Computed values

TiMo3 (P4/mmm, no. 123); DFT (PBEsol); DOS within ~0.2 eV of EF 0.691 states/eV per atom; ⟨vF⟩ 5.923 10⁵ m/s; G_Hill 94.35 GPa; isotropic Young's modulus in the Voigt–Reuss–Hill (VRH) scheme 249.2 GPa; C11 404.6 GPa; C12 156.7 GPa
Au3Zn (P63/mmc, no. 194); DFT (PBEsol); DOS within ~0.2 eV of EF 0.296 states/eV per atom
Nb4AlC2P (P-6m2, no. 187); r2SCAN meta-GGA; DOS within ~0.2 eV of EF 0.369 states/eV per atom
TiRhPtAl (I-4m2, no. 119), using the TiCoPtAl cell parameters; r²SCAN-L (remark: doubtful: the average over energy may be far from the value at the Fermi level itself, and can even change the other way); DOS within ~0.2 eV of EF 0.403 states/eV per atom
MgPt6Pd (Fm-3m, no. 225); rSCAN (remark: doubtful); DOS within ~0.2 eV of EF 0.980 states/eV per atom
molybdenum monocarbide (Cmcm, no. 63), under an applied pressure of 12 GPa; r²SCAN-L; DOS within ~0.2 eV of EF 0.481 states/eV per atom; ⟨vF⟩ 5.834 10⁵ m/s
rock-salt ZrC (Fm-3m), -1% uniaxial strain along [111]; SG4; DOS within ~0.2 eV of EF 0.152 states/eV per atom; ⟨vF⟩ 5.480 10⁵ m/s; strain energy Es 1.587 meV per atom; uniaxial stress (tension positive) -3.884 GPa
V5Ni (Cmmm, no. 65), under an applied pressure of 3 GPa; r2SCAN meta-GGA; DOS within ~0.2 eV of EF 1.155 states/eV per atom
Cu2AgZn (P4/mmm), on the lattice of Pd2AgZn; WC; DOS within ~0.2 eV of EF 0.312 states/eV per atom; ⟨vF⟩ 9.738 10⁵ m/s
Ta4Nb4MnFe (Cmmm, no. 65), +2.4% strain along [010], no Poisson relaxation; r2SCAN meta-GGA; DOS within ~0.2 eV of EF 0.696 states/eV per atom; uniaxial stress (tension positive) 6.726 GPa
Ta4Mo (R-3m); HSE03; DOS within ~0.2 eV of EF 0.904 states/eV per atom
PtRh2Zn (Cmmm, no. 65); vdW-DF2; DOS within ~0.2 eV of EF 1.121 states/eV per atom; ⟨vF⟩ 3.887 10⁵ m/s